First-principles data

gaseous RuCpH(CO)2⁺, doublet, cation of: dicarbonyl(cyclopentadienyl)hydridoruthenium by ωB97X-D3(BJ) => shortest Ru–C bond length (central atom to ligand) 1.949 Å, center-to-ligand d_max(Ru–C) 2.231 Å, Ru–H distance (center to ligand) 1.570 Å, C–Ru–C angle 99 °, C–Ru–Cp bond angle 131 °, ∠C–Ru–H 80 °
bare Ru(0001), reaction [C4H7O2]* + HfCl4 → Cl* + [C4H7O2]HfCl3* at a full inhibitor layer of butanoic acid (bound by nPrCOOH → C4H7O2* + ½ H2; 6.3 per nm²), 1.57 nm² cell, gas at 10 Pa by transition-state theory on optB88-vdW//r²SCAN+rVV10 (remark: not checked against measurements; from a constrained structure, not a true saddle; with estimated vibrations) => base-10 logarithm of the unimolecular rate constant from the adsorbed state in s⁻¹ at 250 °C -28.3
a-InGaZnO₄ obtained at a quenching rate of 3 K ps⁻¹, O atom (bonded to 2 Ga and 1 Zn; 3.34 Å from the defect) at an O vacancy holding one H (charge -1; as H on metal; the missing O was bonded to 1 Ga and 3 Zn; nearest metals Zn at 2.0 Å, Ga at 2.0 Å, In at 2.1 Å, Zn at 2.8 Å and Ga at 2.9 Å) by r2SCAN meta-GGA (remark: such values missed their lab check; a learned potential made the glass; metals trap two of the electrons, and in HSE06 such forms are almost never as stable as charge +1) => C_Q (e²qQ/h) of ¹⁷O 5.06 MHz, quadrupolar asymmetry 0.47
hafnium silicate (space group I4₁/amd), Si vacancy, charge 0, spin 1, about C1 symmetry, nucleus: Hf with 8 O at 2.01 to 2.39 Å, 3.32 Å from the atom with the most spin by DD-PBE0 on HSE06 geometries (remark: a lower, rearranged state exists; the state is in doubt; the isotropic part lacks core polarization) => A_iso(¹⁷⁷Hf) 5.31 MHz, b(¹⁷⁷Hf) in A∥ = a + 2b 1.44 MHz
zinc-blende indium antimonide, Mo on the In site by r²SCAN+rVV10 (remark: the spin is unsure) => unpaired electron count at charge +1 2, Mo site-projected magnetic moment inside the PAW augmentation sphere, defect charge +1 1.88 μ_B
an O vacancy with added 2 H near the interface of amorphous HfO2 on amorphous InGaZn4O7, 1.8 Å into the amorphous HfO2 from interface 1 by TASK (remark: one site in one model; one charge is only metastable; the same calculation in HSE06 missed its lab check) => (+2/0) charge transition level above the VBM of amorphous InGaZn₄O₇ 2.52 eV
niobium (space group Im3̄m), Hf on Nb's site at the top of the slip by 1/2[1-11] on (110) by RPBE on r²SCAN geometries (remark: not checked against measurements) => segregation energy at the site closest to the fault plane (negative = bound) -0.183 eV
VN (space group P-6m2), dissolved W, rich limits set by the pure elements or spontaneous vacancies, ignoring other compounds by PBEsol on r²SCAN geometries (remark: the same calculation in r2SCAN missed its lab check) => activation energy for V-vacancy-mediated diffusion at equilibrium under V-rich conditions, referenced to the most stable site 7.92 eV, equilibrium activation energy for diffusion by the V vacancy mechanism, relative to its most stable site (N-rich limit) 5.16 eV
HN(CH₃)₂ ligand loss from Mo(HN(CH₃)₂)(NH)* to give Mo(NH)* and HN(CH₃)₂* on the Mo/N-terminated β-Mo₂N(001) surface by r²SCAN+rVV10//rev-vdW-DF2 (remark: the same calculation in rev-vdW-DF2 missed its lab check) => forward barrier Ea,fwd, referenced to the adsorbed reactant 1.19 eV
amorphous InGaO_x (In/Ga = 1/1), In atom (with a share of the trapped electrons; neighbours O at 2.16, 2.18, 2.23 and 2.32 Å; nearest metal In at 2.94 Å; 2.05 Å from the defect) at an O vacancy (charge 0; the missing O was bonded to 4 In; nearest metals In at 1.7 Å, In at 2.1 Å, In at 2.5 Å, In at 2.6 Å and Ga at 3.8 Å) by LAK ΔSCF on r²SCAN geometries (remark: not checked against measurements; a learned potential made the glass; includes a lasting rearrangement of the glass) => In 3d core-level shift (CLS) from the mean In binding energy in the pristine film -0.47 eV
w-Al₀.₇₅Sc₀.₂₅N:Ga with Ga at 50% of cation sites, cell and ions relaxed to zero stress, one Ga₂₄Sc₁₂Al₁₂N₄₈ SQS cell, single ferroelectric domain by DFT-LDA (remark: the same calculation in r2SCAN+rVV10 missed its lab check) => piezoelectric charge constant d33 11.1 pm/V, piezoelectric charge constant d31 -4.5 pm/V, piezoelectric charge constant d15 -3.6 pm/V, film piezoelectric modulus d33,f under substrate clamping, along c 6.78 pm/V
surface reaction C5H5* + O* → cyclo[CCHCHCHCH]* + OH* over Rh(111) by rev-vdW-DF2 => C-H bond length in the transition state (breaking bond) 1.57 Å, H-O bond length in the transition state (forming bond) 1.13 Å, magnitude of the imaginary vibrational wavenumber at the saddle point, slab kept rigid 783 1/cm, transition-state net Bader charge of the adsorbate -0.79 e, ZPVE correction to the forward barrier height -0.17 eV
180° (110) domain wall of tetragonal KNbO₃, -2% in-plane biaxial strain, polar axis out of plane by DFT (PBEsol) (remark: the same calculation in r2SCAN+rVV10 missed its lab check) => 2ξ from tanh fit of the wall profile 2.9 Å
surface reaction CH₂CH(ads) + O(ads) → CH₂C(ads) + OH(ads) on W(110) by harmonic transition-state theory on rev-vdW-DF2 (remark: this method missed its lab check on barriers) => base-10 logarithm of the per-site forward rate constant in s⁻¹ at 200 °C and unit coverages -3.2, base-10 logarithm of the per-site forward rate constant in s⁻¹ at 300 °C and unit coverages -0.3, base-10 logarithm of the per-site forward rate constant in s⁻¹ at 400 °C and unit coverages 1.7, log10 kb (s⁻¹ per site, unit coverages) at 300 °C 9.1
ditantalum nitride (space group P3̄1m), Ag on the Ta site, Δμi ≤ 0 and vacancy E_f ≥ 0 as the only bounds on the rich limits, no limits from other compounds by r2SCAN meta-GGA (remark: not checked against measurements) => defect formation energy of dissolved Ag, Ta-rich chemical potentials, bulk Ag reference 3.38 eV, defect formation energy of dissolved Ag, N-rich chemical potentials, bulk Ag reference 1.84 eV
hydrogen-terminated germanium (100)-(2×1) with one hydrogen atom at each end of every dimer, band of the bend of GeH bonded to three Ge (2 modes per cell) at the reacting site after the step Ge-H* + HfCl4 → Ge-HfCl3* + HCl, 1.3 nm² per periodic cell by r²SCAN+rVV10 (remark: the product may have lower forms) => intensity-weighted mean harmonic frequency 562 1/cm, harmonic wavenumber after deuteration (H → D) 402 1/cm
acetylacetone (enol) adsorbed on fluorinated bixbyite Y2O3(111), with 3.1 bridging F per nm², non-dissociative adsorption, θ = 0.52 nm⁻² by r²SCAN+rVV10 (remark: not checked against measurements; at best metastable, as a reacted form is lower in r2SCAN+rVV10) => adsorption energy E_ads (negative = exothermic) -1.63 eV
C + Mg system (two neutral atoms in free space), lowest state found, head-on (180° c.m. scattering), c.m. energies by scalar-relativistic CCSD(T) (remark: not checked against measurements) => internuclear separation at closest approach for E = 1000 eV 0.2706 Å, internuclear separation at closest approach for E = 3000 eV 0.1469 Å
a free-standing (101) film of 8 cation layers cut from polar orthorhombic (Pca21) HfO2, polar axis c, with 4 H2O taken up on each face per 36 Å² cell by r²SCAN+rVV10 (remark: not checked against measurements; it may have no barrier to the lower form; only metastable) => mean Bader charge of H2O bound to no cations (at the polarization's negative face) 0.00 e, average cation–H₂O bond length for 1-fold coordinated H₂O on the negative polar surface 2.22 Å, avg. Bader partial charge of H₂O (bound to 1 cation, negative polar surface) -0.01 e
Cu (111), bare, full inhibitor layer of pyridine (bound by pyridine → C5H4N* + ½ H2), 1.48 nm² supercell, coverage of 4.7 molecules/nm² by r²SCAN+rVV10 (remark: the full layer is unfavourable at 200 °C and 100 Pa) => largest gap diameter with the least tightly bound molecule missing 2.7 Å, A_vdW/A_surface, with A_vdW the area covered by the molecules' van der Waals spheres 0.95, diameter of the largest pinhole in the layer 1.0 Å, average elevation of the molecules' outermost atoms above the surface 5.3 Å
Rh substituting for W in amorphous W₃₆Si₁₄N₅₀, average over sites by PBEsol on r²SCAN geometries (remark: not checked against measurements; a learned potential made the glass; the glass settled further at some sites) => E_sub with μ_Rh and μ_W set to the bulk elements -0.02 eV
4H-silicon carbide (space group P6₃mc), H interstitial defect, 4H polytype, charge -1, C3v symmetry, local vibrational mode: the 2nd highest of 2, 2-fold degenerate by RPBE at r²SCAN's lattice => harmonic wavenumber for a supercell of 96 lattice sites with single-k-point sampling 1422 1/cm
Al/Ta co-substituted Pca2₁ ZrO₂ (Al on 12.5% of cation sites, Ta on 12.5% of cation sites), stress-free, one Zr₂₄Al₄Ta₄O₆₄ SQS, monodomain, 1 = long axis, 3 = polarization direction with fluorite as the nonpolar reference by DFT-LDA (remark: not checked against measurements) => e33 -1.58 C/m2, e31 -2.06 C/m2, e32 -1.73 C/m2, e15 -0.19 C/m2, e24 1.26 C/m2
clean InP(110) with adsorbed CO, non-dissociative adsorption, θ = 0.68 nm⁻² by ωB97M-V//r²SCAN+rVV10 (remark: the same calculation in r2SCAN+rVV10 missed its lab check) => adsorption energy E_ads (negative = exothermic) -0.36 eV
hydrogenated amorphous silicon, with 10% H (modelled as H12Si108), one CO molecule, at one cell's lowest site, centred 2.63 Å from the nearest atom of the undisturbed glass, closest contact O to H 2.65 Å, at rest by r²SCAN+rVV10 (remark: a learned potential made the glass; for the intact gas, which may also react with the glass) => sum of the net Bader charges of the molecule's atoms -0.08 e, intramolecular bond length 1.140 Å, greatest distance moved by any atom of the glass 0.07 Å, host strain energy 0.01 eV
polar orthorhombic (Pca21) ZrO2 with La on 12.5% of the cation sites and Ta on 12.5% of the cation sites, stress-free, one quasi-random Zr24La4Ta4O64 cell, single domain, axis 1 the long one and 3 along the polarization as counted from fluorite by DFT-LDA (remark: not checked against measurements; functionals disagree widely) => e33 -1.60 C/m2
gaseous Co(O)H, name: hydridooxocobalt by ωB97M-V//ωB97X-D3(BJ) (remark: not checked against measurements; unsure, as CCSD(T) disagrees) => adiabatic ionization potential with rearrangement of the cation 6.38 eV
Mo (110), bare, reaction MoO2Cl2 → MoO2Cl* + Cl* at a full inhibitor layer of isopropanol (bound by iPrOH → C3H7O* + ½ H2; 3.9 per nm²), in-plane cell area 1.54 nm² by r²SCAN+rVV10 (remark: not checked against measurements; the inhibitors move aside, over an unknown barrier) => ΔEr for forming the adsorbed products from the non-interacting reactants -4.48 eV
intermediate formed when Ga(C₂H₅)₃ undergoes gas-phase ligand exchange with AlCl₃ to yield Ga(C₂H₅)₂Cl and Al(C₂H₅)Cl₂, singlet, both breaking and forming bonds present by ωB97X-D3(BJ) => molar entropy at 298 K and 1 bar referenced to the isolated reactants -181.8 J/(mol K), r(Ga–Al) for the extra bond linking the two reactants 2.79 Å, bond order (Mayer) of the additional Ga···Al bonding interaction between the reactants 0.14, Hirshfeld fragment charge (first reactant) 0.19 e
interfacial Co in the Rh(111)/Ti-TiN(111) coincidence interface (Ti-terminated TiN), 1 solute per 1.00 nm², 16:13 surface unit cell match, twist angle 13.9°, TiN strain -0.4% and -0.4% by r2SCAN meta-GGA (remark: this method missed its lab check; an idealized interface, with no sites tried inside the TiN; the conductor would break within itself first) => Rice-Wang ΔW_sep per solute, solute retained on the cleaved TiN surface (< 0 embrittling) 0.55 eV, W_sep(segregated) − W_sep(clean) per unit area, solute on the TiN fracture surface 0.09 J/m2
perovskite SrTiO3 with 1 Zr for Ti in 4 formula units, (001) film at +3% biaxial strain, space group P1 by r²SCAN+rVV10 (remark: not checked against measurements; for one orientation of the dopants; its symmetry isn't settled) => O weight at the valence band maximum (VBM) 0.97, CBM Ti fraction 0.83, CBM Zr fraction 0.08, CBM O fraction 0.06
interstitial O near the a-Al₂O₃/a-InGaZnO₄ interface, depth of 0.5 Å in amorphous InGaZnO₄ from interface 1, 1 O neighbor(s) in charge state +2, 2 Ga and 1 Zn neighbor(s) in charge state -2 by HSE06 hybrid DFT (remark: one site in one model; this method missed its lab check) => (+2/+1) charge transition level above the VBM of amorphous InGaZnO₄ 1.10 eV, CTL (+2/+1) depth below the a-InGaZnO₄ CBM 1.52 eV, (+2/+1) charge transition level above the VBM of amorphous Al₂O₃ 0.71 eV, CTL (+2/+1) depth below the a-Al₂O₃ CBM 4.73 eV, (+1/0) charge transition level above the VBM of amorphous InGaZnO₄ 1.30 eV, CTL (+1/0) depth below the a-InGaZnO₄ CBM 1.32 eV